Calculated properties

Calculations on Li on Ga's site in wurtzite GaN [P63mc] (charge 0, spin 1, about Cs symmetry, nucleus: Ga with 4 N at 1.91 to 1.96 Å, 3.84 Å from the atom with the most spin, mean of 2 alike) with hybrid DFT (HSE06) (remark: the isotropic part lacks core polarization) yield a ⁶⁹Ga A-tensor eigenvalue of least magnitude of -4.50 MHz, a ⁶⁹Ga A-tensor eigenvalue of intermediate magnitude of -6.21 MHz and a principal value of A(⁶⁹Ga) with the greatest magnitude of -6.63 MHz.